Relaxed structures from a DFT study of P on C's site at the C core of the basal 90° Shockley partial in SiC (P63mc)

They can include metastable forms and reference structures, such as a clean host or a free molecule. Learned potentials proposed many of the starting structures, and made any amorphous part.

The defect in the dipole's cell (C447PSi448, net moment 1 μB), relaxed in r2SCAN:
896
Lattice="19.5527 -20.1928 -1.5565 17.7566 20.1928 1.5522 0 0 12.3107" pbc="T T T"
Si 8.987 -2.389 -0.165
C 8.899 -5.513 -0.06
C 17.574 -17.965 -0.02
Si 19.364 -17.34 -0.017
C 19.452 -15.447 -0.016
Si 15.937 -14.796 -0.015
Si 21.239 -14.819 -0.017
C 15.97 -12.906 -0.013
C 21.282 -12.917 -0.016
Si 14.206 -12.277 -0.013
Si 19.511 -12.286 -0.014
Si 24.852 -12.305 -0.02
C 14.207 -10.405 -0.012
C 19.521 -10.394 -0.012
C 24.866 -10.394 -0.014
Si 12.432 -9.796 -0.013
Si 17.743 -9.765 -0.011
Si 23.084 -9.752 -0.013
Si 28.434 -9.76 -0.015
C 12.417 -7.924 -0.017
C 17.724 -7.873 -0.008
C 23.078 -7.842 -0.009
C 28.443 -7.831 -0.009
Si 8.889 -7.36 -0.033
Si 14.176 -7.287 -0.009
Si 19.492 -7.24 -0.008
Si 24.859 -7.196 -0.008
Si 30.235 -7.206 -0.017
C 14.139 -5.411 -0.005
C 19.44 -5.351 -0.005
C 24.831 -5.285 -0.003
C 30.261 -5.289 -0.022
Si 10.655 -4.893 -0.012
Si 5.404 -4.829 -0.034
Si 15.882 -4.751 -0.003
Si 21.205 -4.705 -0.007
Si 32.081 -4.69 -0.014
Si 26.62 -4.618 0.031
C 10.666 -3.063 0.001
C 5.477 -2.943 -0.042
C 15.786 -2.86 0.004
C 21.091 -2.81 -0.009
C 32.162 -2.785 -0.02
Si 14.003 -2.257 0.007
Si 3.772 -2.237 -0.012
Si 19.271 -2.198 -0.002
Si 24.644 -2.116 0.013
Si 30.374 -2.109 -0.031
C 13.808 -0.37 0.026
C 3.94 -0.338 -0.003
C 19.062 -0.313 0.001
C 36.001 -0.304 -0.013
C 26.565 -2.684 0.091
Si 12.016 0.222 0.071
Si 27.169 0.537 0.37
Si 9.444 0.186 1.241
C 8.12 -3.055 1.401
Si 25.079 0.535 1.405
C 8.957 2.084 1.436
C 20.225 -17.977 1.525
Si 22.031 -17.356 1.527
C 22.116 -15.46 1.523
C 16.804 -15.432 1.522
Si 18.581 -14.806 1.521
Si 23.915 -14.839 1.52
C 13.326 -12.885 1.527
C 18.622 -12.911 1.524
C 23.951 -12.93 1.521
Si 16.856 -12.281 1.524
Si 22.176 -12.289 1.523
C 11.551 -10.415 1.528
C 16.861 -10.399 1.527
C 22.191 -10.39 1.526
C 27.54 -10.407 1.523
Si 9.775 -9.812 1.525
Si 15.086 -9.779 1.528
Si 20.409 -9.759 1.527
Si 25.761 -9.751 1.525
C 9.769 -7.949 1.514
C 15.067 -7.896 1.529
C 20.393 -7.86 1.531
C 25.763 -7.83 1.529
Si 11.537 -7.335 1.528
Si 16.827 -7.257 1.531
Si 22.169 -7.224 1.53
Si 27.55 -7.187 1.534
C 6.266 -5.453 1.513
C 11.522 -5.479 1.531
C 16.778 -5.373 1.535
C 22.121 -5.329 1.533
C 27.558 -5.268 1.546
Si 8.057 -4.9 1.471
Si 13.253 -4.794 1.534
Si 18.531 -4.726 1.534
Si 23.894 -4.675 1.534
Si 29.385 -4.656 1.531
C 2.891 -2.864 1.532
C 13.189 -2.905 1.546
C 18.419 -2.833 1.537
C 23.778 -2.781 1.536
C 29.454 -2.76 1.531
Si 6.386 -2.485 1.497
Si 11.422 -2.32 1.536
Si 16.617 -2.218 1.546
Si 21.942 -2.174 1.535
Si 33.115 -2.174 1.523
C 1.332 -0.314 1.542
C 21.696 -0.293 1.533
C 33.356 -0.282 1.496
Si 3.133 0.31 1.546
Si 19.897 0.328 1.544
Si 35.155 0.336 1.517
Si 29.923 0.393 1.522
C 3.341 2.199 1.538
C 19.726 2.22 1.545
Si 5.162 2.815 1.533
Si 10.749 2.75 1.528
Si 21.469 2.865 1.542
Si 31.855 2.893 1.54
C 5.241 4.711 1.533
C 10.685 4.656 1.536
C 16.068 4.711 1.545
C 21.396 4.749 1.546
C 31.919 4.778 1.54
Si 7.054 5.309 1.513
Si 12.468 5.312 1.543
Si 17.838 5.354 1.544
Si 28.425 5.456 1.547
C 7.076 7.232 1.529
C 12.443 7.224 1.543
C 17.798 7.25 1.544
C 23.119 7.282 1.547
C 28.426 7.32 1.543
Si 10.654 7.853 1.54
Si 16.013 7.868 1.544
Si 21.342 7.887 1.545
Si 26.651 7.913 1.548
C 10.658 9.772 1.542
C 16.007 9.764 1.544
C 21.329 9.765 1.542
C 26.645 9.773 1.54
Si 14.23 10.401 1.544
Si 19.558 10.395 1.542
Si 24.869 10.38 1.54
C 24.869 12.248 1.534
C 14.252 12.308 1.545
C 19.572 12.286 1.542
Si 16.041 12.929 1.544
Si 21.347 12.895 1.539
C 16.096 14.824 1.545
C 21.386 14.777 1.537
Si 17.891 15.45 1.543
C 18.003 17.347 1.547
Si 16.252 17.994 1.545
Si 27.661 -2.093 1.606
P 6.951 -0.384 1.617
C 11.217 -0.431 1.585
C 16.399 -0.333 1.564
Si 14.577 0.28 1.59
C 14.383 2.174 1.557
C 30.081 2.287 1.556
C 24.91 2.386 1.552
Si 16.154 2.819 1.55
Si 26.661 2.99 1.601
C 26.664 4.845 1.573
Si 23.147 5.403 1.552
C 28.154 -0.24 1.736
C 8.633 -0.581 2.714
C 8.895 -5.494 3.036
Si 8.886 -2.399 2.96
Si 24.684 -2.119 3.045
C 30.817 -0.25 3.012
C 24.411 -0.237 3.002
Si 32.559 0.36 3.047
Si 7.945 2.726 2.994
C 7.954 4.647 3.035
C 17.569 -17.964 3.059
Si 19.359 -17.337 3.06
C 19.448 -15.445 3.061
Si 15.947 -14.782 3.062
Si 21.236 -14.816 3.06
C 15.977 -12.898 3.065
C 21.28 -12.915 3.061
Si 14.208 -12.279 3.067
Si 19.509 -12.285 3.063
Si 24.854 -12.305 3.058
C 14.209 -10.407 3.068
C 19.52 -10.394 3.066
C 24.867 -10.394 3.063
Si 12.434 -9.8 3.066
Si 17.742 -9.766 3.067
Si 23.085 -9.752 3.065
Si 28.434 -9.759 3.065
C 12.423 -7.933 3.064
C 17.722 -7.874 3.07
C 23.078 -7.842 3.068
C 28.443 -7.83 3.074
Si 8.891 -7.351 3.053
Si 14.178 -7.288 3.067
Si 19.491 -7.241 3.07
Si 24.86 -7.197 3.068
Si 30.236 -7.206 3.075
C 14.141 -5.412 3.071
C 19.438 -5.352 3.073
C 24.834 -5.288 3.07
C 30.263 -5.289 3.082
Si 10.646 -4.857 3.06
Si 5.415 -4.826 3.069
Si 15.88 -4.748 3.075
Si 21.202 -4.707 3.072
Si 32.088 -4.698 3.071
Si 26.623 -4.62 3.075
C 10.63 -2.983 3.072
C 5.506 -2.941 3.072
C 15.78 -2.856 3.084
C 21.084 -2.815 3.073
C 32.181 -2.803 3.074
C 26.573 -2.688 3.078
Si 13.99 -2.252 3.094
Si 3.794 -2.242 3.07
Si 19.268 -2.199 3.077
Si 30.412 -2.113 3.067
C 3.97 -0.339 3.096
C 19.05 -0.315 3.076
C 35.994 -0.301 3.068
Si 0.493 0.324 3.084
Si 17.251 0.31 3.091
Si 22.556 0.36 3.051
C 11.662 2.112 3.099
C 6.048 2.192 3.083
C 17.072 2.203 3.087
C 22.354 2.247 3.083
C 32.707 2.254 3.072
C 27.525 2.376 3.147
Si 13.453 2.777 3.097
Si 18.826 2.843 3.082
Si 24.07 2.929 3.102
Si 34.48 2.871 3.07
Si 29.274 2.997 3.091
C 13.376 4.678 3.085
C 18.741 4.73 3.083
C 24.03 4.8 3.101
C 29.299 4.849 3.081
Si 9.76 5.28 3.071
Si 15.156 5.333 3.085
Si 20.5 5.373 3.083
Si 25.782 5.443 3.107
Si 31.069 5.434 3.079
C 9.758 7.209 3.078
C 15.122 7.237 3.083
C 20.463 7.262 3.083
C 25.77 7.309 3.091
Si 7.978 7.865 3.071
Si 13.333 7.859 3.083
Si 18.683 7.877 3.082
Si 23.994 7.902 3.086
Si 29.311 7.915 3.082
C 13.332 9.766 3.083
C 18.673 9.765 3.081
C 23.985 9.769 3.08
Si 11.554 10.418 3.082
Si 16.899 10.398 3.082
Si 22.213 10.39 3.08
C 11.569 12.343 3.084
C 16.92 12.298 3.082
C 22.22 12.271 3.078
Si 18.701 12.918 3.081
Si 23.995 12.866 3.073
Si 13.367 12.95 3.083
C 18.756 14.81 3.082
C 13.412 14.85 3.082
Si 20.541 15.429 3.079
Si 15.222 15.466 3.083
C 15.327 17.365 3.083
Si 18.908 17.982 3.087
C 13.712 -0.371 3.152
Si 11.828 0.208 3.197
Si 5.725 0.334 3.242
Si 27.873 0.563 3.441
Si 8.414 0.21 4.38
C 8.079 -3.014 4.524
Si 29.967 0.539 4.469
C 8.802 2.085 4.53
C 20.221 -17.975 4.597
Si 22.026 -17.35 4.601
C 22.112 -15.455 4.597
C 16.801 -15.434 4.601
Si 18.579 -14.806 4.601
Si 23.911 -14.831 4.598
C 13.323 -12.892 4.606
C 18.621 -12.911 4.602
C 23.949 -12.925 4.597
Si 16.855 -12.281 4.605
Si 22.175 -12.287 4.6
C 11.552 -10.415 4.606
C 16.861 -10.398 4.607
C 22.19 -10.388 4.603
C 27.539 -10.407 4.601
Si 9.776 -9.815 4.602
Si 15.086 -9.777 4.606
Si 20.409 -9.757 4.605
Si 25.761 -9.749 4.603
C 9.772 -7.954 4.591
C 15.066 -7.894 4.608
C 20.395 -7.858 4.608
C 25.762 -7.827 4.608
Si 11.536 -7.334 4.598
Si 16.827 -7.257 4.609
Si 22.171 -7.22 4.608
Si 27.545 -7.177 4.613
C 6.266 -5.465 4.598
C 11.521 -5.474 4.597
C 16.777 -5.372 4.614
C 22.128 -5.324 4.61
C 27.536 -5.243 4.625
Si 8.033 -4.875 4.57
Si 13.259 -4.804 4.613
Si 18.53 -4.726 4.613
Si 23.906 -4.667 4.607
Si 29.339 -4.605 4.608
C 2.896 -2.861 4.609
C 13.199 -2.924 4.627
C 18.418 -2.834 4.617
C 23.812 -2.765 4.599
C 29.337 -2.631 4.603
Si 11.432 -2.378 4.645
Si 6.4 -2.288 4.604
Si 16.619 -2.218 4.623
Si 21.953 -2.172 4.604
Si 33.125 -2.175 4.604
C 1.352 -0.314 4.63
C 16.413 -0.333 4.631
C 21.696 -0.293 4.581
C 33.355 -0.283 4.601
Si 19.895 0.328 4.605
Si 35.152 0.338 4.609
Si 25.119 0.386 4.6
C 3.36 2.198 4.627
C 14.4 2.177 4.631
C 19.721 2.22 4.619
C 24.957 2.284 4.633
C 30.138 2.389 4.619
Si 10.689 2.684 4.613
Si 5.189 2.82 4.639
Si 16.162 2.823 4.626
Si 21.462 2.865 4.619
Si 31.888 2.936 4.613
C 10.656 4.62 4.617
C 5.248 4.713 4.622
C 16.072 4.713 4.623
C 21.393 4.751 4.622
C 26.662 4.832 4.649
C 31.939 4.807 4.616
Si 7.062 5.303 4.595
Si 12.453 5.294 4.621
Si 17.84 5.356 4.622
Si 23.14 5.416 4.628
Si 28.425 5.445 4.63
C 7.079 7.228 4.607
C 12.436 7.215 4.62
C 17.8 7.251 4.621
C 23.115 7.29 4.625
C 28.426 7.313 4.623
Si 10.653 7.855 4.617
Si 16.014 7.869 4.621
Si 21.34 7.89 4.622
Si 26.652 7.911 4.627
C 10.658 9.773 4.62
C 16.008 9.765 4.621
C 21.328 9.767 4.619
C 26.645 9.771 4.618
Si 14.23 10.404 4.621
Si 19.558 10.396 4.62
Si 24.87 10.382 4.618
C 14.252 12.311 4.622
C 19.573 12.287 4.619
C 24.871 12.252 4.612
Si 16.041 12.93 4.621
Si 21.349 12.897 4.618
C 16.096 14.825 4.621
C 21.392 14.78 4.617
Si 17.892 15.452 4.621
C 18.003 17.35 4.624
Si 16.25 17.995 4.623
Si 27.38 -2.065 4.673
C 6.622 -0.384 4.7
Si 3.166 0.305 4.659
Si 14.603 0.283 4.65
Si 26.667 2.972 4.675
C 26.894 -0.233 4.798
C 11.035 -0.549 4.866
C 9.502 -0.559 5.612
Si 8.989 -2.391 6.006
C 17.57 -17.964 6.133
Si 19.358 -17.337 6.135
C 19.448 -15.445 6.137
Si 15.937 -14.795 6.14
Si 21.235 -14.815 6.136
C 15.97 -12.906 6.142
C 21.28 -12.914 6.138
Si 14.206 -12.277 6.143
Si 19.509 -12.284 6.141
Si 24.851 -12.3 6.135
C 14.207 -10.405 6.144
C 19.52 -10.393 6.143
C 24.866 -10.391 6.141
Si 12.432 -9.796 6.145
Si 17.743 -9.765 6.145
Si 23.084 -9.751 6.143
Si 28.434 -9.759 6.14
C 12.418 -7.924 6.144
C 17.723 -7.873 6.147
C 23.077 -7.841 6.146
C 28.443 -7.83 6.147
Si 8.889 -7.36 6.126
Si 14.176 -7.286 6.149
Si 19.492 -7.239 6.147
Si 24.859 -7.196 6.147
Si 30.235 -7.206 6.138
C 8.898 -5.512 6.104
C 30.261 -5.289 6.133
Si 10.654 -4.896 6.147
Si 5.415 -4.809 6.132
Si 21.205 -4.705 6.148
Si 32.081 -4.69 6.141
C 5.499 -2.92 6.127
C 21.091 -2.81 6.146
C 32.161 -2.785 6.134
Si 30.373 -2.109 6.123
C 24.235 -0.262 6.104
C 36.003 -0.303 6.14
C 30.637 -0.217 6.076
Si 22.491 0.351 6.131
Si 32.489 0.371 6.118
Si 7.954 2.729 6.108
C 7.956 4.65 6.133
Si 7.978 7.867 6.149
C 14.138 -5.41 6.155
C 19.44 -5.35 6.15
C 24.831 -5.284 6.152
Si 15.881 -4.75 6.155
Si 26.62 -4.618 6.186
C 10.666 -3.067 6.165
C 15.784 -2.859 6.164
C 26.565 -2.684 6.246
Si 14 -2.256 6.17
Si 3.795 -2.235 6.155
Si 19.271 -2.198 6.153
Si 24.644 -2.115 6.168
C 13.795 -0.369 6.194
C 4.054 -0.34 6.21
C 19.061 -0.313 6.156
Si 12 0.222 6.247
Si 0.488 0.326 6.155
Si 17.247 0.31 6.171
C 11.692 2.117 6.155
C 6.094 2.153 6.182
C 17.07 2.203 6.167
C 22.346 2.246 6.153
C 32.693 2.256 6.15
C 27.513 2.353 6.226
Si 13.467 2.791 6.162
Si 18.826 2.84 6.162
Si 24.065 2.933 6.155
Si 29.266 2.945 6.174
Si 34.474 2.869 6.151
C 13.383 4.686 6.161
C 18.741 4.729 6.161
C 24.027 4.802 6.159
C 29.292 4.818 6.167
Si 9.76 5.284 6.151
Si 15.16 5.337 6.16
Si 20.501 5.372 6.162
Si 25.782 5.441 6.181
Si 31.062 5.423 6.157
C 9.759 7.212 6.155
C 15.124 7.239 6.16
C 20.463 7.262 6.161
C 25.769 7.308 6.168
Si 13.334 7.858 6.158
Si 18.683 7.878 6.16
Si 23.994 7.902 6.163
Si 29.311 7.916 6.16
C 13.334 9.764 6.158
C 18.673 9.765 6.159
C 23.985 9.769 6.158
Si 11.556 10.414 6.159
Si 16.899 10.399 6.16
Si 22.213 10.389 6.158
C 11.575 12.332 6.162
C 16.92 12.298 6.16
C 22.22 12.27 6.156
Si 13.37 12.947 6.163
Si 18.701 12.919 6.159
Si 23.996 12.862 6.153
C 13.418 14.847 6.164
C 18.756 14.81 6.159
Si 20.542 15.433 6.158
Si 15.225 15.465 6.161
C 15.333 17.363 6.162
Si 18.913 17.981 6.165
Si 5.94 0.253 6.281
Si 27.169 0.537 6.526
Si 9.427 0.201 7.406
C 8.076 -3.034 7.538
Si 8.035 -4.882 7.622
C 33.351 -0.282 7.648
Si 25.079 0.535 7.56
C 8.969 2.096 7.588
C 20.216 -17.976 7.673
Si 22.021 -17.35 7.672
C 22.11 -15.455 7.674
C 16.803 -15.433 7.678
Si 18.58 -14.806 7.677
Si 23.909 -14.831 7.667
C 13.326 -12.885 7.683
C 18.622 -12.91 7.679
C 23.949 -12.925 7.672
Si 16.856 -12.281 7.68
Si 22.175 -12.287 7.677
C 11.551 -10.415 7.684
C 16.861 -10.399 7.682
C 22.19 -10.388 7.681
C 27.54 -10.406 7.679
Si 9.775 -9.812 7.682
Si 15.086 -9.779 7.684
Si 20.408 -9.758 7.683
Si 25.761 -9.75 7.68
C 9.769 -7.947 7.672
C 15.068 -7.896 7.685
C 20.393 -7.86 7.686
C 25.763 -7.829 7.685
Si 11.535 -7.331 7.687
Si 16.828 -7.257 7.687
Si 22.169 -7.223 7.685
Si 27.55 -7.187 7.69
C 6.26 -5.457 7.669
C 11.517 -5.471 7.695
C 16.779 -5.373 7.692
C 22.122 -5.329 7.688
C 27.558 -5.267 7.702
Si 13.249 -4.791 7.693
Si 18.532 -4.726 7.69
Si 23.894 -4.675 7.689
Si 29.385 -4.656 7.686
C 2.887 -2.87 7.683
C 13.178 -2.9 7.708
C 18.42 -2.833 7.693
C 23.778 -2.781 7.692
C 29.454 -2.76 7.686
Si 6.379 -2.355 7.677
Si 11.408 -2.315 7.699
Si 16.619 -2.217 7.703
Si 21.942 -2.174 7.69
Si 33.113 -2.174 7.676
C 1.332 -0.315 7.689
C 16.401 -0.332 7.719
C 21.696 -0.292 7.687
Si 3.138 0.308 7.7
Si 14.58 0.283 7.747
Si 19.898 0.328 7.698
Si 35.148 0.337 7.667
Si 29.923 0.393 7.677
C 3.342 2.202 7.692
C 14.385 2.177 7.713
C 19.726 2.221 7.7
C 30.08 2.287 7.711
C 24.91 2.386 7.707
Si 5.171 2.811 7.69
Si 10.755 2.756 7.684
Si 16.156 2.821 7.706
Si 21.469 2.865 7.697
Si 31.854 2.893 7.695
C 5.241 4.71 7.687
C 10.688 4.66 7.693
C 16.068 4.712 7.701
C 21.396 4.749 7.701
C 26.664 4.845 7.729
C 31.919 4.778 7.696
Si 7.053 5.314 7.668
Si 12.47 5.315 7.699
Si 17.838 5.355 7.7
Si 23.147 5.403 7.707
Si 28.425 5.456 7.702
C 7.075 7.235 7.684
C 12.444 7.226 7.698
C 17.798 7.251 7.699
C 23.119 7.282 7.703
C 28.426 7.319 7.698
Si 10.655 7.854 7.696
Si 16.013 7.869 7.699
Si 21.342 7.887 7.7
Si 26.651 7.912 7.704
C 10.658 9.772 7.698
C 16.007 9.764 7.699
C 21.33 9.765 7.697
C 26.645 9.773 7.696
Si 14.23 10.401 7.699
Si 19.559 10.396 7.698
Si 24.869 10.38 7.696
C 24.87 12.248 7.691
C 14.252 12.308 7.7
C 19.574 12.288 7.697
Si 16.041 12.929 7.699
Si 21.35 12.899 7.695
C 16.096 14.823 7.7
C 21.394 14.783 7.693
Si 17.892 15.45 7.698
C 18.003 17.346 7.7
Si 16.253 17.994 7.699
Si 27.661 -2.093 7.762
C 11.179 -0.424 7.779
Si 26.661 2.99 7.757
C 6.754 -0.519 7.899
C 28.154 -0.24 7.892
C 8.281 -0.529 8.652
Si 8.812 -2.359 9.08
Si 7.936 2.72 9.136
C 17.568 -17.965 9.214
Si 19.358 -17.339 9.214
C 19.448 -15.446 9.216
Si 15.947 -14.783 9.219
Si 21.236 -14.816 9.214
C 15.977 -12.898 9.22
C 21.28 -12.915 9.216
Si 14.208 -12.279 9.223
Si 19.509 -12.285 9.219
Si 24.853 -12.306 9.212
C 14.209 -10.407 9.223
C 19.521 -10.394 9.222
C 24.867 -10.395 9.218
Si 12.434 -9.799 9.222
Si 17.743 -9.767 9.223
Si 23.085 -9.752 9.22
Si 28.433 -9.759 9.221
C 12.423 -7.932 9.219
C 17.723 -7.875 9.225
C 23.078 -7.842 9.224
C 28.443 -7.83 9.229
Si 8.887 -7.343 9.205
Si 14.178 -7.287 9.223
Si 19.491 -7.241 9.225
Si 24.86 -7.197 9.224
Si 30.235 -7.206 9.23
C 8.883 -5.482 9.185
C 14.141 -5.411 9.226
C 19.439 -5.352 9.229
C 24.834 -5.288 9.225
C 30.263 -5.289 9.238
Si 5.41 -4.819 9.215
Si 10.624 -4.836 9.213
Si 15.881 -4.748 9.231
Si 21.203 -4.707 9.227
Si 32.088 -4.698 9.227
Si 26.623 -4.62 9.231
C 5.492 -2.939 9.219
C 10.579 -2.942 9.225
C 15.78 -2.855 9.239
C 21.085 -2.815 9.228
C 32.181 -2.803 9.229
C 26.573 -2.688 9.233
Si 3.779 -2.246 9.22
Si 13.991 -2.249 9.25
Si 19.27 -2.199 9.232
Si 24.685 -2.119 9.2
Si 30.411 -2.113 9.223
C 3.952 -0.345 9.236
C 19.053 -0.315 9.231
C 30.816 -0.25 9.167
C 35.982 -0.302 9.215
C 24.412 -0.237 9.157
Si 0.475 0.325 9.224
Si 17.256 0.311 9.245
Si 22.556 0.36 9.206
Si 32.558 0.36 9.202
C 6.054 2.143 9.208
C 17.073 2.204 9.242
C 22.354 2.246 9.238
C 32.706 2.254 9.227
Si 18.827 2.843 9.237
Si 34.48 2.871 9.225
Si 29.275 2.997 9.246
C 7.949 4.644 9.187
C 13.377 4.68 9.241
C 18.742 4.731 9.238
C 29.299 4.849 9.237
Si 9.757 5.278 9.226
Si 15.157 5.334 9.241
Si 20.501 5.374 9.239
Si 31.069 5.434 9.235
C 9.757 7.208 9.233
C 15.122 7.238 9.239
C 20.463 7.262 9.238
C 25.769 7.309 9.247
Si 7.977 7.865 9.227
Si 13.333 7.859 9.239
Si 18.683 7.878 9.237
Si 23.994 7.902 9.241
Si 29.311 7.915 9.238
C 13.332 9.766 9.239
C 18.673 9.765 9.236
C 23.984 9.768 9.235
Si 11.553 10.418 9.237
Si 16.899 10.398 9.237
Si 22.212 10.39 9.235
C 11.569 12.343 9.24
C 16.92 12.297 9.237
C 22.219 12.27 9.233
Si 13.367 12.95 9.238
Si 18.701 12.918 9.236
Si 23.993 12.867 9.228
C 18.754 14.808 9.236
C 13.411 14.85 9.237
Si 20.54 15.428 9.233
Si 15.221 15.466 9.237
C 15.325 17.364 9.235
Si 18.908 17.98 9.238
C 13.717 -0.367 9.306
Si 5.748 0.25 9.258
C 11.665 2.118 9.255
C 27.525 2.376 9.303
Si 13.456 2.781 9.254
Si 24.07 2.929 9.257
C 24.03 4.8 9.256
Si 25.782 5.443 9.262
Si 11.84 0.216 9.365
Si 27.874 0.563 9.597
Si 8.323 0.21 10.478
Si 29.967 0.539 10.625
Si 23.912 -14.837 10.747
C 9.771 -7.951 10.742
Si 11.534 -7.328 10.749
C 6.261 -5.468 10.747
C 11.515 -5.464 10.743
Si 8.024 -4.868 10.72
C 8.054 -3.002 10.671
C 21.697 -0.293 10.737
C 8.784 2.077 10.671
Si 5.173 2.824 10.748
Si 7.058 5.298 10.746
C 20.221 -17.977 10.752
Si 22.025 -17.353 10.751
C 22.113 -15.458 10.752
C 16.802 -15.435 10.757
Si 18.581 -14.808 10.757
C 13.323 -12.892 10.761
C 18.622 -12.912 10.758
C 23.95 -12.929 10.751
Si 16.856 -12.281 10.76
Si 22.176 -12.289 10.755
C 11.552 -10.415 10.76
C 16.861 -10.398 10.762
C 22.191 -10.39 10.759
C 27.539 -10.409 10.756
Si 9.776 -9.813 10.755
Si 15.086 -9.777 10.761
Si 20.409 -9.758 10.76
Si 25.761 -9.751 10.758
C 15.067 -7.894 10.762
C 20.395 -7.858 10.763
C 25.762 -7.828 10.763
Si 16.828 -7.257 10.764
Si 22.172 -7.221 10.763
Si 27.545 -7.178 10.768
C 16.778 -5.373 10.768
C 22.128 -5.324 10.765
C 27.536 -5.244 10.78
Si 13.256 -4.802 10.764
Si 18.531 -4.726 10.768
Si 23.906 -4.668 10.763
Si 29.34 -4.605 10.763
C 2.881 -2.868 10.76
C 13.192 -2.922 10.775
C 18.42 -2.834 10.771
C 23.812 -2.765 10.755
C 29.337 -2.631 10.758
Si 11.425 -2.368 10.792
Si 6.368 -2.294 10.752
Si 16.622 -2.218 10.777
Si 21.954 -2.172 10.76
Si 33.125 -2.175 10.76
Si 27.38 -2.065 10.828
C 6.55 -0.395 10.788
C 1.315 -0.315 10.764
C 16.42 -0.332 10.783
C 33.355 -0.283 10.757
Si 3.111 0.309 10.766
Si 14.614 0.285 10.801
Si 19.896 0.328 10.76
Si 35.151 0.337 10.764
Si 25.119 0.386 10.756
C 3.342 2.201 10.764
C 14.402 2.179 10.786
C 19.721 2.22 10.775
C 24.957 2.284 10.788
C 30.139 2.389 10.775
Si 10.681 2.679 10.766
Si 16.164 2.824 10.781
Si 21.463 2.865 10.774
Si 31.889 2.935 10.769
Si 26.667 2.972 10.83
C 10.651 4.616 10.772
C 5.241 4.715 10.755
C 16.073 4.714 10.778
C 21.393 4.751 10.777
C 26.662 4.832 10.804
C 31.939 4.807 10.771
Si 12.45 5.293 10.776
Si 17.841 5.356 10.777
Si 23.14 5.416 10.783
Si 28.425 5.445 10.786
C 7.078 7.226 10.762
C 12.435 7.214 10.775
C 17.8 7.251 10.776
C 23.115 7.29 10.78
C 28.426 7.312 10.779
Si 10.651 7.853 10.773
Si 16.014 7.869 10.776
Si 21.34 7.89 10.777
Si 26.652 7.911 10.782
C 10.658 9.772 10.775
C 16.008 9.765 10.776
C 21.328 9.767 10.775
C 26.645 9.771 10.773
Si 14.23 10.403 10.776
Si 19.557 10.396 10.775
Si 24.87 10.382 10.772
C 14.251 12.31 10.777
C 19.572 12.286 10.775
C 24.87 12.252 10.766
Si 16.04 12.929 10.776
Si 21.348 12.897 10.772
C 16.094 14.824 10.776
C 21.389 14.778 10.771
Si 17.889 15.45 10.774
C 17.997 17.348 10.774
Si 16.246 17.994 10.775
C 11.038 -0.54 10.998
C 26.894 -0.233 10.954
C 9.491 -0.557 11.69
C 30.639 -0.217 12.232
Si 5.723 0.333 12.237
C 24.234 -0.262 12.26
Si 0.485 0.324 12.309
Si 17.248 0.31 12.327
Si 22.491 0.351 12.287
Si 32.492 0.37 12.276
C 11.688 2.116 12.307
C 6.045 2.194 12.292
C 17.07 2.203 12.323
C 22.346 2.246 12.309
C 32.695 2.255 12.307
Si 7.935 2.71 12.253
Si 13.465 2.791 12.316
Si 18.826 2.84 12.317
Si 24.065 2.933 12.311
Si 29.266 2.945 12.329
Si 34.477 2.867 12.307
C 7.95 4.64 12.287
C 13.381 4.686 12.315
C 18.741 4.729 12.317
C 24.027 4.802 12.315
C 29.292 4.818 12.323
Si 9.755 5.278 12.305
Si 15.16 5.337 12.315
Si 20.501 5.372 12.317
Si 25.782 5.441 12.336
Si 31.062 5.423 12.313
C 9.757 7.208 12.31
C 15.124 7.239 12.315
C 20.463 7.262 12.316
C 25.769 7.308 12.323
Si 7.977 7.864 12.304
Si 13.334 7.857 12.313
Si 18.683 7.877 12.316
Si 23.994 7.902 12.319
Si 29.311 7.916 12.315
C 13.334 9.764 12.314
C 18.672 9.764 12.315
C 23.984 9.769 12.313
Si 11.556 10.413 12.314
Si 16.898 10.398 12.315
Si 22.212 10.389 12.313
C 11.575 12.331 12.318
C 16.918 12.297 12.315
C 22.219 12.269 12.311
Si 13.369 12.947 12.318
Si 18.699 12.917 12.313
Si 23.994 12.861 12.305
C 13.418 14.847 12.32
C 18.751 14.808 12.313
Si 20.536 15.428 12.309
Si 15.224 15.465 12.317
C 15.333 17.364 12.318
Si 18.901 17.98 12.314
C 27.513 2.353 12.382
